CoFe2Pd (P4/mmm, no. 123) (uniaxial [100] strain of +0.8%) was studied in PBE, where its density of states N(E) averaged over approximately EF ± 0.2 eV equals 0.711 states/eV per atom, its average band velocity magnitude at EF equals 3.380 10⁵ m/s, its DOS spin polarization near EF equals -59.85 %, its maximum local spin moment equals 2.878 Bohr magnetons, its elastic strain energy equals 0.379 meV/atom and its σ (uniaxial, tension positive) equals 1.389 GPa.
β-Ge3N4 was studied in PBEsol, where its electron effective mass m* equals 0.23 m₀.
In experiments on VC (Fm-3m), the density is 5.77 g/cm³ (face-centred cubic) and a = 4.15 Å (NaCl type). rock-salt VC (Fm-3m) was studied in PBE, where its D_calc equals 5.832 g/cm3, its mean nearest-neighbour (NN) spacing equals 2.077 Å, its a-axis length equals 4.154 Å and its average V-site bond length (6 nearest neighbors) equals 2.077 Å.
Within PBE, AlGaInO6Sc (R3, no. 146) (uniaxial [0001] strain of -1.5%) is found to have an elastic strain energy of 1.834 meV/atom and a σ (uniaxial, tension positive) of -3.339 GPa.
Al2PAs (P-4m2) was studied in PBEsol+D3(BJ)+SOC, where its harmonic mean of the directional hole effective masses equals 0.302 m₀.
Within PBEsol, Ga6N5P (Cm, no. 8) ((001) biaxial strain, ε∥ = +4.5%, ε⊥ = 0) is found to have a mean nearest-neighbour (NN) spacing of 2.028 Å, a shortest N nearest-neighbour distance of 1.987 Å and a maximum distance from N to its first-shell neighbors of 2.100 Å.
K2CdSe2O6 (R-3m) was studied in revTPSS, where its electron effective mass m* equals 0.65 m₀.
Within LDA, ZnAl2GeO6 (P-6m2) (at 4.5 GPa) is found to have an atomic volume of 9.7 A^3/atom.